Computed values

compound & space group & theory & remark & density of states within about 0.2 eV of the Fermi level [states/eV per atom] \\
\hline
Sr$_2$TiRuO$_6$ & I4/m & AM05 & doubtful: the cells may be in different spin or electronic states, so their differences needn't come from the stated change & 0.361 \\